First-principles data

monoclinic hafnium dioxide in #14, O-site S next to Hf-site Ca, charge +1, spin 1/2, on the O site with 3 Hf at a mean 2.08 Å, about C1 symmetry, nucleus: S with 1 O at 1.64 Å, 2 Hf at 2.50 to 2.60 Å and 1 Ca at 2.68 Å, part of the defect and with the most spin / DD-PBE0 on HSE06 geometries (remark: this charge is never the stable one; the sign means little, as η is near 1) / ³³S NQCC: -48.1 MHz
gas-phase formation of Sn(CH₃)₄ and Al(CH₃)₂Cl from Sn(CH₃)₃Cl and Al(CH₃)₃ via ligand exchange / r2SCAN-D4//ωB97X-D3(BJ) (remark: not checked against measurements) / singlet TS enthalpy relative to isolated reactants (T = 298 K): 4.0 kJ/mol
Al(CH₃CH(CH₂)CH₃)3Cl* → Al(CH₃CH(CH₂)CH₃)3* + Cl* on the Al-terminated D0₂₃ ZrAl₃(110) surface / rev-vdW-DF2 (remark: a reactant or product has no intact minimum) / length of the breaking Al-Cl bond in the transition state: 3.46 Å / magnitude of the imaginary vibrational wavenumber at the saddle point, slab kept rigid: 33 cm⁻¹ / transition-state net Bader charge of the adsorbate: -0.97 e / ZPE difference between transition state and initial state: 0.00 eV
AlTi₂N in #194, Cr diffusion by exchange with a vacancy, on Al's site, paired with a vacancy of Al / DFT-r2SCAN / transition-state chromium magnetic moment: 3.32 Bohr magnetons / relaxation volume at the saddle point: 2.9 Å3 / shortest Cr-Ti interatomic distance at the saddle point: 2.82 Å / shortest Cr-Al interatomic distance at the saddle point: 2.90 Å
zero-bias junction of w-Al₀.₆₇Sc₀.₃₃N(0001) with Ti-terminated TiN(111) on both sides, 8 cation planes thick, ordered alloy with zigzag chains of the rarer cation, rock-salt TiN strained to fit the film, abrupt single-domain model, polarized from bottom to top, with one added H atom in the layer of cation plane 5 from the bottom, one per 55 Å², neutral cell, planes counted from the interface that the polarization points away from / r2SCAN+rVV10 (remark: not checked against measurements; the electrode is strained by up to 5.6%) / defect-induced band-edge shift in cation plane 1 (referenced to EF): -0.08 eV / defect-induced band-edge shift in cation plane 2 (referenced to EF): -0.32 eV / defect-induced band-edge shift in cation plane 3 (referenced to EF): -0.49 eV / defect-induced band-edge shift in cation plane 4 (referenced to EF): -0.66 eV / defect-induced band-edge shift in cation plane 5 (referenced to EF): -0.94 eV / defect-induced band-edge shift in cation plane 6 (referenced to EF): -0.61 eV
the reaction SiH4* + Cl* → SiH3* + HCl* on Mo(321) precovered with 7.2 Cl per nm², 1.11 nm² cell / harmonic transition-state theory on rev-vdW-DF2 (remark: this method missed its lab check on clean surfaces' barriers; an adsorbed state may be short-lived; it may split as it lands; the barrier may be far too high, as the path may not begin at the reactant's lowest pose; the layer rearranges into a higher form than its reference, and a lower one may exist; the path's real top is probably higher; a lower path, on which other bonds change too, may exist; only an estimate, as no saddle converged) / log10 of the forward reaction rate per site in s⁻¹ at unit coverages and 200 °C: -19.1 / log10 of the forward reaction rate per site in s⁻¹ at unit coverages and 300 °C: -13.5 / log10 of the forward reaction rate per site in s⁻¹ at unit coverages and 400 °C: -9.5
gas-phase dissociation WCl5(OSiMe3)⁻ → WCl5⁻ + OSiMe3 / ωB97M-V//ωB97X-D3(BJ) (remark: not checked against measurements; far from the other functionals) / dissociation energy at 0 K: 3.82 eV
CH₃CH₂OH* dissociation to CH₃CHOH* + H* on PF₃/Ir(111) with 2.9 PF₃ species/nm², 1.03 nm² cell / rev-vdW-DF2 (remark: this method missed its lab check on clean surfaces' barriers; any barrier to entering the layer is left out) / transition-state energy relative to the gas-phase reactant: -0.16 eV
reaction Ru(EtCp)(dmpd)* → Ru(dmpd)* + (EtCp)* on Ru(10-15) precovered with 1.2 dmpd per nm², 1.69 nm² cell, dmpd: 2,4-dimethylpentadienyl / r2SCAN+rVV10//rev-vdW-DF2 (remark: the same calculation in rev-vdW-DF2 missed its lab check on clean surfaces' barriers; the barrier may be far too high, as the path may not begin at the reactant's lowest pose) / transition-state energy relative to the adsorbed reactant: 0.72 eV / transition-state energy relative to the gas-phase reactant: -1.97 eV
AlP (F-43m) with Si replacing 1.56% of the Al atoms (3.8×10²⁰ cm⁻³), periodic array of neutral dopants, at the undoped r2SCAN lattice, no spin-orbit coupling / LAK on r2SCAN geometries (remark: the same calculation in HSE06 missed its lab check) / calculated doping-induced band gap change between the host-like band edges: -0.029 eV
AlN(101̄0) with all Al on-top sites singly occupied by NH₂ and all N on-top sites by H, band of the antisymmetric N-C stretch of CH3 bonded to N (mixed with the rock of CH3 bonded to N; the lower in wavenumber of 2 such; one mode per cell) at the reacting site after the step N-H* + Hf(NMe2)4 → N-Hf(NMe2)3* + HNMe2, 0.9 nm² cell / rev-vdW-DF2 (remark: the product may have lower forms) / ν̃_harm: 1102 cm⁻¹
polar orthorhombic (Pca21) HfO₂ with Tm on 12.5% of the cation sites and compensating vacancies on 3.12% of the O sites, stress-free, one quasi-random Hf28Tm4O62 cell, uniform polarization reversal with the polar and spacer layers swapping roles / HSE06 on r2SCAN+rVV10 geometries (remark: 4f levels left out) / calculated energy gap (at the transition state): 5.57 eV
third intermediate in the aqueous cleavage of the Si-N bond of Si(NHSiH3)(NH2)2-NH2 (a cluster model of silicon nitride) by HF with HCl, 3 further explicit waters, etchant at 1 mol/L, its parts already together, associative path; at this point: adduct / B3LYP-D4/C-PCM / length of the Si–N bond to the leaving group: 1.709 Å / Si–O bond distance (new bond): 1.675 Å / bond angle between the newly attached and departing groups: 125 deg
an O vacancy near the interface of SiO2 on Si(001) (model 3), 0.4 Å into the amorphous SiO2 from interface 1, at a site bonded to 2 Si / DFT-HSE06 (remark: one site in one model; this method missed its lab check) / U_eff = E(q+1) + E(q−1) − 2E(q) at q = +1: -2.82 eV
amorphous phase of CaMgSi₂O₆, reaction Ca-O + H2 → Ca-H + H-O of one molecule with one Ca-O bond, at one 2.36 Å bond picked as typical, with the attacked Ca bonded to 6 O, and the leaving O to 1 Si, 1 Mg and 1 Ca at angles of 104° and 129° to the bond / r2SCAN+rVV10 (remark: this method missed its lab check on reaction energies; a learned potential made the glass; other bonds change too; the search is unsure in glasses with a metal; the attacked bond doesn't fully break) / product-state energy with the free molecule plus empty glass as the zero of energy (negative = more stable): 2.28 eV
Zn_Hf near the a-HfO₂/a-InGaZn₄O₇ interface, 1.0 Å into the amorphous HfO2 from interface 2, at a site bonded to 7 O / DFT-HSE06 (remark: one site in one model; involves a charge at which the stack's own anions bond to each other; not converged with the cell's size; this method missed its lab check) / 0/-2 trap level above the valence band edge of amorphous InGaZn₄O₇: 1.84 eV / (0/-2) charge transition level below the CBM of amorphous InGaZn₄O₇: 0.63 eV / 0/-2 trap level above the valence band edge of amorphous HfO₂: 1.83 eV / (0/-2) charge transition level below the CBM of amorphous HfO₂: 3.72 eV